orthorhombic NiCdLa4O4 in Cmmm by r²SCAN => mean interatomic distance between nickel and its 22 nearest neighbouring atoms 3.831 Å